DFT results

Compound, Case, Functional, Remark, Force on the bombarding species [eV/Å], d(projectile–nearest Br) [angstrom], Depth of the incident particle beneath the highest host atom (negative when above) [angstrom], Ek(projectile) [eV]
Si(100)-(2×1):Br with one Br per dimer Si atom, "one impact of a neutral 25 eV Cl atom, normal incidence, impact parameter 0.93 Å to Br (2.1 Å above the top) and 0.70 Å to Si (at the top), slab at 0 K, at the instant of peak force on the projectile", r2SCAN molecular dynamics, "one trajectory, not a mean", 48.0, 1.54, -3.11, 10.86